Sc$_{6}$IrTe$_{2}$ in P31m by PBEsol => electronic DOS in a window of about ±0.4 eV centered on the Fermi energy 1.029 states/eV per atom